Compound & Space group & Functional & Density of states within about 0.2 eV of the Fermi energy [states/eV per atom] \\
\hline
Pt$_2$Ge$_3$ & No. 164 & PBEsol+SOC & 0.469 \\